First-principles data

Am2InNbO7 (space group Imma, no. 74) by r2SCAN => other spins edge below the valence band top 2.03 eV, other spins edge above the conduction band bottom 1.05 eV